DFT-HSE06 predicts that an O vacancy near the interface of amorphous HfO2 on amorphous In3GaZn2O8 (6.6 Å into the amorphous In3GaZn2O8 from interface 2, at a site bonded to 1 Ga + 1 In + 1 Zn) (remark: one site in one model; the glass itself may hold the carrier; the defect moves or rebonds away from this site; a nearby site is lower; a lower state of another sort isn't counted; not converged with the cell's size; a lower structure may be missing; this method missed its lab check) has a defect level (+2/0) above E_V of a-In3GaZn2O8 of 1.61 eV, an energy from the +2/0 transition level up to the amorphous In3GaZn2O8 CBM of 0.66 eV, a defect level (+2/0) above E_V of a-HfO2 of 1.83 eV and an energy from the +2/0 transition level up to the amorphous HfO2 CBM of 3.72 eV.
TASK gives O interstitial near the interface of noncrystalline SiO2 on noncrystalline InGaZnO4 (model 2) (host: amorphous InGaZnO4, depth from interface 2: 1.1 Å, coordination at charge +2: 2 In + 1 Zn, at charge -2: 2 In + 1 Zn) (remark: one site in one model; the defect moves or rebonds away from this site; the same calculation in HSE06 missed its lab check) an effective correlation energy U (negative for negative-U behavior), charge state +1 of 0.69 eV.
DD-PBE0 predicts that O_i in a-InGaZnO4 (at a site where it rests at charge 0 as a peroxide ion, with O bonded to In at 2.24 Å, In at 2.25 Å, In at 2.30 Å, and O bonded to Ga at 2.09 Å, Ga at 2.32 Å, Fermi level at the conduction band minimum, against ½O2) (remark: a learned potential made the glass; not checked against measurements, and a related check on crystals missed; one site in one model) has an E_f (q = 0) of 1.15 eV and an E_f (q = -2) of -1.81 eV.
HISS gives an O vacancy with added SH near the interface of amorphous HfO2 on amorphous In2O3 (z = 0.6 Å into amorphous In2O3, with z = 0 at interface 1) (remark: one site in one model; a lower structure may be missing; the passivant doesn't stay bonded at the defect; not checked against measurements) a binding energy with respect to a gas-phase SH radical, positive when bound, with charge q = +2 before and after of 0.90 eV.
DFT-PBEsol gives wurtzite AlN with Be on 6.25% of the cation sites and compensating vacancies on 2.08% of the N sites (stress-free, one quasi-random Al45Be3N47 cell, uniform polarization reversal through the layered hexagonal structure) (remark: the same calculation in r2SCAN+rVV10 missed its lab check; real films switch at far lower fields) a forward intrinsic coercive field (maximum-slope estimate from the switching path) of 24.0 MV/cm and a theoretical intrinsic coercivity from the steepest slope of the polarization-reversal path, backward of 23.8 MV/cm.
r²SCAN+rVV10//rev-vdW-DF2 predicts that CCHCHCHCC(ads) → CCHCHCHC(ads) + C(ads) on Rh(211) (remark: the same calculation in rev-vdW-DF2 missed its lab check; the slab's lower magnetic state isn't used) has a transition-state energy relative to the adsorbed reactant of 1.29 eV.
DFT-r2SCAN predicts that an O atom (bonded to 4 In; to 3 In without the defect; 2.58 Å from the defect) at an O vacancy holding one H (charge +1; as H on metal; the missing O was bonded to 3 In; nearest metals In at 2.0 Å, In at 2.0 Å, In at 2.2 Å, Ga at 3.5 Å and Zn at 3.7 Å) in amorphous indium gallium zinc oxide with an atomic ratio of In:Ga:Zn = 3:1:2 (remark: not checked against measurements; a learned potential made the glass; without the cell's charged background, about 0.2 eV higher per unit of positive charge; with the core hole its sign may differ) has an initial-state oxygen 1s core-electron binding energy minus its mean value in the film without defects of 0.51 eV and an initial-state chemical shift of the O 1s XPS binding energy from the same atom's defect-free value of 0.49 eV.
DFT (LDA) predicts that polar orthorhombic Hf0.75Zr0.25O2 (space group 29) with cation-site Sr at 6.25% and compensating O vacancies on 3.12% of the O sublattice (zero stress, single Hf23Zr7Sr2O62 SQS, single domain, axis 1 ∥ long axis, axis 3 ∥ P (fluorite reference)) (remark: not checked against measurements) has a piezoelectric tensor component d33 of -3.2 pm/V, a piezoelectric tensor component d31 of 0.0 pm/V, a piezoelectric tensor component d32 of -3.5 pm/V, a piezoelectric tensor component d15 of -1.8 pm/V, a piezoelectric tensor component d24 of 6.4 pm/V and a piezoelectric strain coefficient d33,f of a laterally clamped film, along c of -4.38 pm/V.
r²SCAN+rVV10 gives the reaction 1/2 Cl2(g) → Cl(surface) on initially bare Ag(111), after adsorbing 6.9 Cl per nm² (0.86 nm² cell) (remark: this method missed its lab check) a mean differential reaction energy over the range from zero to this coverage of -1.83 eV and a mean energy change of the reaction on going from 4.6 nm⁻² to this coverage of -1.44 eV.
DFT-r2SCAN predicts that a single layer of Ga2S3 adopting an α-In2Se3-type lattice (at +4% biaxial strain, in a form with sixfold metals and the middle anion moved towards a lower metal, on the polar form's lattice) (remark: not checked against measurements) has a ΔE relative to the polar phase of 0.67 meV per 5-atom cell.
TASK gives hydrogen interstitial close to the amorphous HfO2/amorphous Al2O3 interface (d = 4.5 Å from interface 2 into a-HfO2, bonding: 1 O (q = +1), 2 Hf (q = -1)) (remark: one site in one model; shallow levels aren't counted) a stable charge state at the VBM of amorphous HfO2 of 1 e and a stable defect charge for the Fermi level at the bottom of the conduction band of amorphous HfO2 of -1 e.
r²SCAN+rVV10 gives one Ti atom on free-standing graphene with a divacancy whose 4 rim atoms are replaced by N and O in turn (remark: not checked against measurements; leaving the opening costs more) a barrier to cross the sheet from its landing position of 0.45 eV.
r²SCAN-D4//ωB97M-V predicts that the gas-phase reaction Ir(acac)(chd) + H2 → IrH(chd) + Hacac (acac: acetylacetonato, chd: 1,3-cyclohexadiene) (remark: not checked against measurements; the saddle lies below the separated products; oxidative addition wasn't searched) has a ΔH‡ (298 K), one step, relative to separated reactants of 102.8 kJ mol⁻¹.
ωB97X-D3(BJ) predicts that the transition state for gas-phase oxidative addition of CH3OH to RhCl(CO) to give RhH(CH3O)Cl(CO) (triplet PES) has an absolute value of the imaginary frequency of 1218 cm^-1, a Hirshfeld fragment charge (first reactant) of 0.04 e and a net unpaired spin population on the atoms from the first reactant of 1.58.
DFT (LDA) gives a Ruddlesden-Popper Sr3Ti2O7 supercell (2 f.u.) in which Ca replaces 1 of the Sr atoms (stress-free, space group P1, the ideal Ruddlesden-Popper cell's axes a ≤ b) (remark: the same calculation in r2SCAN+rVV10 missed its lab check; the cell is polar, so this may be a frozen ferroelectric's response) a soft phonon frequency for polarization along a of 108 cm^-1, a b-axis soft-mode frequency of 157 cm^-1, a soft-mode frequency along the c axis of 210 cm^-1, an a-axis soft-mode contribution normalized to the a-axis ionic dielectric constant of 0.27, a soft-mode dielectric strength normalised to the sum over all polar phonons (E ∥ b) of 0.14 and a proportion of the ionic dielectric response along c arising from the soft phonon of 0.30.
ωB97M-V without VV10//ωB97X-D3(BJ) gives gaseous BEt3 (name: triethylborane) (remark: not checked against measurements) an isotropic static electronic polarizability of 13.4 Å³.
ωB97M-V/SMD//B3LYP-D4 with no outer waters predicts that the aqueous conversion of [MoCl2(OH)4]²⁻ (octahedral, triplet) to [MoOCl2(OH)2]²⁻ (trigonal bipyramidal, triplet) (balanced with H2O(l)) (remark: not checked against measurements) has a Gibbs energy change under standard-state conditions at 25 °C of 14.5 kJ mol⁻¹.
r²SCAN+rVV10 gives the etch step (*Si)3SiH + F2(g) → (*Si)3SiF + HF(g) (F2 replacing H) on Si(111) with a full layer of H, one on each top Si atom (1.15 nm² slab cell) a ΔZPE of reaction (separated reactants → separated products) of 0.05 eV.
r²SCAN on r²SCAN+rVV10 geometries gives reacted EtOH (split into C2H5O (on Si) and H (on N)) on pristine β-Si3N4(0001) (θ = 0.67 nm⁻²) (remark: the surface is metastable, as it has a lower form; other products may be lower) a vacuum level (VL) shift due to the adsorbate, referenced to the adsorbate-free surface of -0.28 eV.
DFT-HSE06 predicts that a Si dangling bond (backed by two Si and one Ge) with added H near the interface of HfO2/SiO2 on Si0.5Ge0.5(001) strained to Si (Si0.5Ge0.5 side, 0.6 Å from interface 1, i.e. the upper (001) face of Si0.5Ge0.5 meeting SiO2) (remark: one site in one model; a lower structure may be missing; this method missed its lab check) has a passivation reaction energy E_r (products minus reactants) using H2 molecules as the reference, with the Fermi level halfway between the Si0.5Ge0.5 band edges of -1.12 eV.
collision theory for hard spheres 5 Å across gives the gas-phase insertion WOCl4 + SiCl2 → WO(SiCl3)Cl3 (remark: not checked against measurements; no saddle was found, and the real rate may be far lower; may be far slower at low pressure) an upper-bound log₁₀[k_∞(100 °C)/(cm³ molec⁻¹ s⁻¹)] of -9.6, an upper-bound log₁₀[k_∞(200 °C)/(cm³ molec⁻¹ s⁻¹)] of -9.5, an upper-bound log₁₀[k_∞(300 °C)/(cm³ molec⁻¹ s⁻¹)] of -9.5 and an upper-bound log₁₀[k_∞(400 °C)/(cm³ molec⁻¹ s⁻¹)] of -9.5.
optB88-vdW//rev-vdW-DF2 gives the reaction Ir(EtCp)(cod)* → Ir(cod)* + (EtCp)* on Si-terminated IrSi(011) (axes b < a < c) (cod: 1,5-cyclooctadiene) (remark: the same calculation in rev-vdW-DF2 missed its lab check; the barrier may be far too high, as the path may not begin at the reactant's lowest pose; DFT didn't follow the whole path) a transition-state energy relative to the adsorbed reactant of 1.07 eV and an apparent activation barrier, referenced to the gas-phase reactant of -0.43 eV.
CCSD(T)//PBE0-D3(BJ) gives the gas-phase reaction TeMe(iPr) → TeMe + iPr (remark: spin-orbit coupling is treated only roughly) a BDE at 298 K of 210.1 kJ mol⁻¹.
r²SCAN+rVV10 predicts that a Cu cluster with 5 atoms on θ-TaN(0001), the next N sites being fully occupied by NH (lowest-lying isomer found, unreacted with the support) (remark: this method missed its lab check; a lower flat form between the capping groups may have been missed; the program warned about an electronic state; the slab's magnetism may be an artefact; a cluster changed between flat and heaped in this method; an idealized termination) has an energy released per atom when isolated adatoms aggregate into the cluster (positive if exothermic) of 0.50 eV, an E_(N−1) + E_1 − E_N (adsorbed clusters and isolated adatom) of 0.68 eV, an excess energy per atom relative to the bulk metal of 1.65 eV, an energy released per atom on forming the adsorbed cluster from free gas-phase atoms (positive if exothermic) of 2.49 eV and a binding energy relative to separate adsorbed clusters of 3 and 2 atoms (positive if bound) of 1.25 eV.